Calculated properties

Calculations on the complex formed by Al on the La site and an O self-interstitial in hexagonal lanthanum sesquioxide (P3̄m1) (charge +1, spin 1/2, about C1 symmetry, nucleus: La with 7 O at 2.34 to 2.72 Å, 4.79 Å from the atom with the most spin) with hybrid DFT (HSE06) (remark: the isotropic part lacks core polarization) yield a ¹³⁹La isotropic hyperfine coupling constant of 16.7 MHz and an axial component T of the ¹³⁹La A-tensor (A∥ = a_iso + 2T) of 3.66 MHz. With r2SCAN on HSE06 geometries, we obtain for the complex formed by La on the Hf site and Sc on the Hf site in monoclinic hafnium(IV) oxide (charge -1, spin 1/2, about C1 symmetry, nucleus: La with 7 O at 2.23 to 2.47 Å, part of the defect, 2.35 Å from the atom with the most spin) (remark: this charge is never the stable one; the isotropic part lacks core polarization) a ¹³⁹La isotropic hyperfine coupling constant of 163 MHz and an axial component T of the ¹³⁹La A-tensor (A∥ = a_iso + 2T) of 40.9 MHz.